ωB97M-V/SMD//B3LYP-D4 with no outer waters gives the aqueous species TiCl5(H2O)⁻ (oct., spin mult. 1) a HOMO level of -9.700 eV, a lowest unoccupied molecular orbital (LUMO) energy (state may be diffuse) of -1.115 eV, a continuum solvation energy of -214.1 kJ mol⁻¹ and a dipole moment μ about the centre of mass of 6.12 D.

ωB97M-V/SMD//B3LYP-D4 with no outer waters gives [Ru(C2H5O7P2)(H2O)4](aq) (octahedral, doublet, ligand bound by 2 phosphoryl O, protonated at alcohol O and phosphoryl O; ligand, in any protonation state: 1-hydroxyethane-1,1-diphosphonate) a HOMO level of -9.398 eV, a lowest unoccupied molecular orbital (LUMO) energy (state may be diffuse) of -0.892 eV, a continuum solvation energy of -339.8 kJ mol⁻¹ and a dipole moment of 26.63 D.

ωB97M-V/SMD//B3LYP-D4 with no outer waters gives aqueous-phase [Co(NH3)4(H2O)2]2+ (octahedral, S = 3/2) a HOMO level of -9.404 eV, a lowest unoccupied molecular orbital (LUMO) energy (state may be diffuse) of 0.564 eV, a continuum solvation energy of -815.7 kJ mol⁻¹ and a dipole moment μ about the centre of mass of 3.21 D.

ωB97M-V/SMD//B3LYP-D4 with no outer waters gives [VF3(OH)(H2O)2](aq) (distorted octahedral, S = 1/2) a HOMO level of -10.514 eV, a lowest unoccupied molecular orbital (LUMO) energy (state may be diffuse) of -1.017 eV, a continuum solvation energy of -128.1 kJ mol⁻¹ and a dipole moment of 12.41 D.

ωB97M-V/SMD//B3LYP-D4 with no outer waters gives [Co(S2O3)(H2O)5](aq) (octahedral, quartet, ligand bound by 1 S; ligand, in any protonation state: thiosulfate) a HOMO level of -8.695 eV, a lowest unoccupied molecular orbital (LUMO) energy (state may be diffuse) of 0.488 eV, a continuum solvation energy of -305.4 kJ mol⁻¹ and a dipole moment of 27.73 D.

ωB97M-V/SMD//B3LYP-D4 with no outer waters predicts that [Cu(C2H3O2)2(H2O)3](aq) (square pyramidal, doublet, ligand bound by 2 carboxyl O; ligand, in any protonation state: acetate) has a HOMO level of -10.258 eV, a lowest unoccupied molecular orbital (LUMO) energy (state may be diffuse) of -0.519 eV, a continuum solvation energy of -90.4 kJ mol⁻¹ and a dipole moment of 3.59 D.

ωB97M-V/SMD//B3LYP-D4 with no outer waters gives aqueous [VO2(C2H4NO2)(OH)]⁻ (distorted trigonal bipyramidal, singlet, ligand bound by 1 amine N and 1 carboxyl O; ligand, in any protonation state: glycinate) a HOMO level of -10.011 eV, a lowest unoccupied molecular orbital (LUMO) energy (state may be diffuse) of 0.559 eV, a continuum solvation energy of -311.1 kJ mol⁻¹ and a dipole moment μ about the centre of mass of 8.86 D.

ωB97M-V/SMD//B3LYP-D4 with no outer waters predicts that aqueous [Zn(NCS)(H2O)5]⁺ (octahedral, singlet, ligand bound by 1 N; ligand, in any protonation state: thiocyanate) has a HOMO level of -8.733 eV, a lowest unoccupied molecular orbital (LUMO) energy (state may be diffuse) of 0.403 eV, a continuum solvation energy of -400.1 kJ mol⁻¹ and a dipole moment μ about the centre of mass of 20.56 D.

ωB97M-V/SMD//B3LYP-D4 with no outer waters gives the aqueous species SnCl6²⁻ (oct., spin mult. 1) a HOMO level of -9.716 eV, a lowest unoccupied molecular orbital (LUMO) energy (state may be diffuse) of -0.547 eV, a continuum solvation energy of -658.0 kJ mol⁻¹ and a dipole moment μ about the centre of mass of 0.01 D.

ωB97M-V/SMD//B3LYP-D4 with no outer waters predicts that aqueous-phase [Fe(CH2O2)(OH)(H2O)4]2+ (octahedral, sextet, ligand bound by 1 carboxyl O, protonated at carboxyl O; ligand, in any protonation state: formate) has a HOMO level of -11.545 eV, a lowest unoccupied molecular orbital (LUMO) energy (state may be diffuse) of -1.889 eV, a continuum solvation energy of -919.3 kJ mol⁻¹ and a dipole moment μ about the centre of mass of 12.00 D.

ωB97M-V/SMD//B3LYP-D4 with no outer waters predicts that aqueous [AlBr(H2O)5]²⁺ (octahedral, singlet) has a HOMO level of -9.979 eV, a lowest unoccupied molecular orbital (LUMO) energy (state may be diffuse) of 0.208 eV, a continuum solvation energy of -998.1 kJ mol⁻¹ and a dipole moment μ about the centre of mass of 17.97 D.

ωB97M-V/SMD//B3LYP-D4 with no outer waters predicts that aqueous [MoCl4(H2O)2] (distorted octahedral, triplet) has a HOMO level of -9.296 eV, a lowest unoccupied molecular orbital (LUMO) energy (state may be diffuse) of -2.220 eV, a continuum solvation energy of -103.8 kJ mol⁻¹ and a dipole moment of 12.79 D.